DFT results

When the surface step cyclo[CCHCHCHCH]* → cyclo[CCCHCHCH]* + H* on the Al-terminated θ-CuAl2(001) surface is calculated with optB88-vdW//rev-vdW-DF2 (remark: not checked against measurements; the surface itself rearranges), the reaction energy relative to isolated adsorbed species, without coadsorbate interactions is 0.19 eV.